Within TM, TaTi₄W₅ [P4/mmm] is found to have an E_f of 0.08 eV per atom.
Within PET-OMAD-S (machine-learned potential), ordered Ga₀.₆₂₅Al₀.₃₇₅N [Amm2] is found to have an E_f of -0.93 eV per atom.
TiPt₆Sn [P4/mmm] was studied in HSE, where its E_f equals -0.79 eV per atom.
Co₂Fe₅Pd [Imm2] was studied in r²SCAN (remark: doubtful: it includes the strain energy of another functional's geometry), where its E_f equals 0.13 eV per atom.
NaAu3MnTe4 [P-43m] was studied in DFT-LDA (remark: doubtful: it includes the strain energy of another functional's geometry), where its E_f equals -0.04 eV per atom.
Ti₃V₂Mn₃ [Immm] was studied in r²SCAN, where its E_f equals -0.10 eV per atom.
Within SOGGA, Li4MnVAs3O12 [P1] is found to have an E_f of -1.67 eV per atom.
Hg₃Sn₂Se₅ [I4/mmm] was studied in TM (remark: doubtful: it includes the strain energy of another functional's geometry), where its E_f equals -0.25 eV per atom.
Fe₆Ga₂Al [C2/m] was studied in r²SCAN, where its E_f equals -0.13 eV per atom.
Sr₂ZrAu₃Sb₄ [P-4m2] was studied in GGA-PBEsol, where its E_f equals -0.58 eV per atom.
Within SG4, BaIn₄As₂ [C2/m] (remark: doubtful: it includes the strain energy of another functional's geometry) is found to have an E_f of -0.27 eV per atom.
Nb2Ru7Co [P3m1] was studied in PET-OMat-S (machine-learned potential), where its E_f equals 0.08 eV per atom.
ordered InSe₀.₅S₀.₅ [P-3m1] was studied in PET-OMAD-S+D3(BJ) (machine-learned potential), where its E_f equals -0.50 eV per atom.
ordered MgS₀.₅Se₀.₅ [I4₁/amd] was studied in PET-OMat-S (machine-learned potential), where its E_f equals -1.32 eV per atom.
TiPt₃Ag₂ [Cmmm] was studied in r²SCAN+SOC, where its E_f equals -0.42 eV per atom.
Within r²SCAN, FrCrTe₂ [R-3m] is found to have an E_f of -0.75 eV per atom.
Within GGA-PBEsol, BeHgGe₂As₄ [Ama2] is found to have an E_f of -0.03 eV per atom.
Within RPA@r²SCAN, Ti₄MoAl₃ [P4/mmm] is found to have an E_f of -0.32 eV per atom.
Within MACE-MPA-0 (machine-learned potential), LiMgPdSn-type TiFeCoAl is found to have an E_f of -0.54 eV per atom.
Within HSE, Ba₃ZnTaNbO₉ [P3m1] is found to have an E_f of -2.93 eV per atom.
Within r²SCAN, ordered Mg₀.₂₅Cd₀.₅Hg₀.₂₅Te [P3m1] (P3m1-ordered, unlike-pair fraction 10%) is found to have an E_f of -0.59 eV per atom.
Within DFT-LDA, VSn₂S₆ [C2/m] (remark: doubtful: it includes the strain energy of another functional's geometry) is found to have an E_f of -0.57 eV per atom.
Ti₅Nb [Amm2] was studied in DFT-LDA (remark: doubtful: it includes the strain energy of another functional's geometry), where its E_f equals 0.07 eV per atom.
Within MACE-MPA-0 (machine-learned potential), PuRu₂ [P6₃/mmc] is found to have an E_f of -0.18 eV per atom.
Within SevenNet-l3i5 (machine-learned potential), Ta2Pd2AlIn [P-4m2] is found to have an E_f of -0.17 eV per atom.
Within GGA-PBEsol, Ta₂MoO₈ [Cmmm] is found to have an E_f of -2.56 eV per atom.
Within TM, Nb₁₀Sn₇ [P-31m] is found to have an E_f of -0.26 eV per atom.
Within GGA-PBEsol, CsPbH [P2₁/m] is found to have an E_f of -0.16 eV per atom.
MoInO₄ [P-3m1] was studied in r²SCAN, where its E_f equals -1.94 eV per atom.
Within HSE, Ga₂SiSe [I-42d] is found to have an E_f of -0.31 eV per atom.
Ti₅Co₄Al [P4/mmm] was studied in mBEEF (remark: doubtful: it includes the strain energy of another functional's geometry), where its E_f equals -0.46 eV per atom.
Within GGA-PBEsol, GeSb₂S₄ [I-4m2] is found to have an E_f of -0.20 eV per atom.